At the r2SCAN+U+rVV10 level, MoKOCl₄ (No. 14) shows a chlorine 3p occupation number per atom of 5.4 and a mean energy of the filled chlorine 3p states measured from the valence band edge of -1.86 eV.